DFT results

Compound, Space group, Theory, Shear modulus [GPa], Young's modulus [GPa], experiment
tetragonal copper indium telluride, I4̄2d, r2SCAN+rVV10, 22, 57, "Young's modulus = 64 GPa (chalcopyrite, ultrasound)"
kagome Fe3Sn2, R-3m, r2SCAN, 42, 108, -
Ba2GaGeN, P21/m, r2SCAN, 17, 43, -
rhombohedral C₄NTi₅, R3̄m, r2SCAN+rVV10, 209, 500, -
hexagonal Al₂C, P6₃/mmc, r2SCAN, 102, 243, -
NaCaSiO3(OH), P21, r2SCAN, 48, 122, -
orthorhombic BrCrTe, Pmmn, r2SCAN+rVV10, 20, 49, -
tetragonal BiSi₂Zr₅, I4/mcm, r2SCAN, 71, 178, -